Computed values

We ran r²SCAN on the point defect Br_i in Hf11N12 (space group P-1) and found that its binding energy of a single interstitial Br atom is -4.95 eV, its relaxation volume Ω_rel of an interstitial bromine atom is 14.2 Å³ and its change in the cell's net magnetic moment due to a single bromine interstitial is 0.00 μB.
When Ho2Ta3Ge4 (space group P2_1/c) is calculated with r²SCAN, the ΔEf is -0.7 eV atom⁻¹.
We ran r²SCAN on Pd5InSe (space group P4/mmm) and found that its volume per atom is 17 A^3/atom.
When U2CoGe2 (space group C2/m) is calculated with r²SCAN, the shear modulus is 50 GPa and the Young's modulus E is 128 GPa.
We ran r2SCAN+U on Ni2V2O7 (space group P2_1/c) and found that its ΔEf is -2.0 eV atom⁻¹.
When the (20-1) surface of Hf5O2 (space group C2/c) is calculated with r²SCAN, the vacuum work function is 4.3 eV.
We ran r2SCAN with spin-orbit coupling, by independent particles and with the shift to HSE06's gap, at long wavelengths on Ag2HgGeSe2S2 (space group C2) (gap: HSE06, wavelength: 589, thickness: 500) and found that its static refractive index (independent-particle approximation with spin-orbit coupling) is 2.84 and its Δn(ω→0) (IPA+SOC) is 0.050.
We ran an optimally tuned hybrid on KAl(SO4)2 (space group P-3m1) and found that its calculated Eg is 10.5 eV.
We ran r²SCAN on ThHf3N5 (space group Cmcm) and found that its volume per atom is 13 A^3/atom.
When the neutral point defect V_N in Ti8CN7 (space group Fm-3m) (N-rich conditions) is calculated with r²SCAN, the defect formation enthalpy ΔHf is 2.6 eV.
We ran r²SCAN on BiMo6Se8 (space group R-3) and found that its calculated density is 7.41 g cm⁻³, its signed distance to the hull of all other phases (positive above) is 50 meV per atom, its cohesive energy is 4.30 eV atom⁻¹ and its density of states at the Fermi energy is 0.47 per eV per atom.
When the (205) surface of Ti10O13 (space group C2/m) is calculated with GGA-PBEsol, the vacuum work function is 2.5 eV.
We ran r²SCAN on a Sr8Al7(100) slab (space group P2_13) and found that its vacuum work function is 2.4 eV.
When YAlO3 (space group Pnma) is calculated with r2SCAN+rVV10, the energy of the next band above the CBM at the same k-point, relative to the CBM is 0.21 eV, the minimum VB1–VB2 splitting over states near the VBM is 0.00 eV, the hole effective mass in the lightest direction is 1.73 m0, the highest hole effective mass in any crystal direction is 3.86 m0, the energy separation between the VBM and the opposite-spin valence band edge is 0.00 eV and the splitting between the top two valence bands at the VBM is 0.01 eV.
We ran r²SCAN on CoIn4 (space group P4/mmm) and found that its max. atomic moment is 1.35 μB, its magnetisation μ0M is 0.00 T, its Fermi-level spin polarization magnitude is 0.00 % and its energy of the lowest non-ferromagnetic order relative to the ferromagnetic state is -32 meV per magnetic atom.
Experimentally, WO3 (P21/c) has a density of 7.16 g/cm³ (specific gravity) and a cohesive energy of 2439.8 kJ/mol (atomisation enthalpy at 298 K). When WO3 (space group R3c) is calculated with r²SCAN, the calculated density is 7.13 g cm⁻³, the signed distance to the hull of all other phases (positive above) is 10 meV per atom and the cohesive energy is 6.43 eV atom⁻¹.